Computed values

amorphous SnO2 network, one Kr atom | transition-state theory on rev-vdW-DF2 on r2SCAN+rVV10 geometries (remark: not checked against measurements; a learned potential made the glass; uncertain by an order of magnitude or more; a real film may be far more permeable; in some cells a lower path may be missing, or what the saddle joins is unconfirmed, or one of the path's saddles is unconfirmed, so the barrier may be too low, or the top is approximate, as no saddle converged) | log10 of the permeability in mol/(m s Pa) (dilute gas, 25 °C, median over 5 cells): -116.9 | log10 of the permeability in mol/(m s Pa) (dilute gas, 200 °C, median over 5 cells): -79.1 | log10 of the permeability in mol/(m s Pa) (dilute gas, 400 °C, median over 5 cells): -59.9